DFT results

Crystal & System & Theory & Remark & Solute binding energy at the most stable site relative to a substitutional site in bulk NiSi, negative if bound [eV] \\
\hline
Ag substituting for Si at the (110) twin boundary in MnP-type NiSi & one solute atom per 0.68 nm² & RPBE & not checked against measurements & -0.49 \\